Crystal; Method; Remark; Electron injection barrier [eV]; Hole injection barrier [eV]
vanadium diboride/6H-SiC(0001) metal-semiconductor junction; r²SCAN with HSE06 band edges; this method failed its lab check; 0.09; 2.82